Calculated properties

compound  symmetry  theory  result
TaMo2  Cmme  GGA-PBEsol  formation energy from the elements -0.05 eV atom⁻¹
α-VIr  Cmmm, #65  HSE  density of states within about 0.2 eV of the Fermi energy 0.163 states/eV per atom; average Fermi velocity 5.064 10⁵ m/s